With PET-MAD-S 1.6 (machine-learned potential), we obtain for Al3AsSb2 (space group P3m1) ((0001) in-plane biaxial strain of -1.6%) a volume of 27 Å³ per atom.
With HSE06+BSE, we obtain for MgZnO2 (space group I41/amd) (at 7.5 GPa) a refractive index at 589 nm with excitons of 1.950.
With DFT-PBEsol, we obtain for LiIn4F5 (space group I4/m) a lowest optical phonon at the zone centre (negative if imaginary) of 25.26 cm⁻¹.
With DFT-r2SCAN, we obtain for SrMn2NAs (space group Cmcm) a magnetic moment of 0.0 μB per atom.